Within HSE06 on r2SCAN geometries, a Zn atom (bonded to 4 O; 3.96 Å from the defect) at interstitial H (charge -1; as a hydroxyl; nearest metals Zn at 2.4 Å, Zn at 2.9 Å, In at 2.9 Å, Zn at 2.9 Å and In at 3.0 Å) in amorphous In-Zn oxide (In:Zn = 1:3) (remark: such values missed their lab check; a learned potential made the glass; it may ionize in a larger cell; metals trap two of the electrons, and in HSE06 such forms are almost never as stable as charge +1; includes a lasting rearrangement of the glass; the sign means little, as η is near 1) is found to have a quadrupole coupling C_Q of ⁶⁷Zn of -17.5 MHz. gaseous ZrO2 (name: zirconium dioxide) was studied in G0W0@ωB97X-D3(BJ)//ωB97X-D3(BJ) (remark: not checked against measurements), where its binding energy of occupied level 1 (counted from the highest, with levels of like energy grouped) equals 9.1 eV, its binding energy of occupied level 2 (counted from the highest, with levels of like energy grouped) equals 9.9 eV, its binding energy of occupied level 3 (counted from the highest, with levels of like energy grouped) equals 10.4 eV, its binding energy of occupied level 4 (counted from the highest, with levels of like energy grouped) equals 10.9 eV, its binding energy of occupied level 5 (counted from the highest, with levels of like energy grouped) equals 11.0 eV and its binding energy of occupied level 6 (counted from the highest, with levels of like energy grouped) equals 11.5 eV.